DFT results

Compound	Method	Result
MgGeP₂(101) (I4̄2d) covered by CuAlSe₂(101) (I4̄2d), coincidence cell 2	r²SCAN+rVV10	shortest interfacial contact distance 2.33 Å
ZrCl₂(0001) (R3m) covered by ZrSi₂(001) (Cmcm)	r²SCAN+rVV10	shortest interfacial contact distance 3.29 Å; interfacial dipole energy 0.49 eV
SnSe(111) (Cmcm) covered by Ta₂AlC(0001) (P6₃/mmc)	r²SCAN+rVV10	shortest interfacial contact distance 2.56 Å; interfacial dipole energy 0.62 eV
Ba₂ZnBi₂(010) (Ibam) covered by Ta₂N(101̄0) (P3̄1m)	r²SCAN+rVV10	shortest interfacial contact distance 2.76 Å; interfacial dipole energy 1.49 eV
ZrS₃(001) (P2₁/m) covered by YGe(001) (Cmcm)	r²SCAN+rVV10	shortest interfacial contact distance 2.27 Å; interfacial dipole energy -1.49 eV
Mg₂GeO₄(110) (Fd3̄m) covered by LiZn(110) (Fd3̄m)	r²SCAN+rVV10	shortest interfacial contact distance 1.90 Å; interfacial dipole energy -0.29 eV
CaSe(100) (Fm3̄m) covered by LaPd₃(100) (Pm3̄m)	r²SCAN+rVV10	shortest interfacial contact distance 2.97 Å; interfacial dipole energy 1.22 eV
GaAs(110) (F4̄3m) covered by RhSi(110) (P2₁3)	r²SCAN+rVV10	shortest interfacial contact distance 2.34 Å; interfacial dipole energy 0.52 eV